Computed values

monoclinic Ta3TiGe2Si6 (No. 5) was studied in DFT-PBE, where its calculated bandgap energy equals 0.00 eV.
AgPS3 (C2/m) was studied in HSE06@PBE, where its calculated bandgap energy equals 2.46 eV.
Within hybrid DFT (HSE06), a sheet of CdI2-type MgBr2 (P-3m1) (2 layers) is found to have a calculated bandgap energy of 5.90 eV. When bulk MgBr2 (P-3m1) is measured, the band gap is 8.2 eV.
Within HSE06@PBE, orthorhombic CdHg3I2Br6 (No. 25) is found to have a calculated bandgap energy of 2.17 eV.
A (11-20) slab of hexagonal CaFCl (No. 194) (5.9 Å slab) was studied in HSE06@PBE, where its calculated bandgap energy equals 6.35 eV.
wurtzite SiC was studied in HSE06@PBE, where its calculated bandgap energy equals 3.24 eV. In experiments on SiC (P63mc), the band gap is 3.3 eV (2H, indirect).
Within SCAN, monoclinic SnSi2O6 (No. 5) is found to have a calculated bandgap energy of 3.78 eV.
Within DFT-PBE, B1 MgO is found to have a calculated bandgap energy of 4.75 eV. As measured, it has a band gap of 7.7 eV (rock salt).